Computed values

Within B3LYP-D4/C-PCM, the second intermediate in the aqueous cleavage of the Si-O bond of SiF3-OSi(OH)3 (a cluster model of SiO2) by HF with H3O⁺ (3 further explicit waters, etchant at 1 mol/L, its parts already together, associative path; at this point: adduct) is found to have a silicon–oxygen separation along the bond to the leaving group of 1.777 Å.
Within CCSD(T)//ωB97X-D3(BJ), the gas-phase dissociative electron attachment e⁻ + ZnMe(iPr) → Zn(iPr) + CH3⁻ (remark: not checked against measurements) is found to have a 0 K thermochemical threshold energy of 3.03 eV.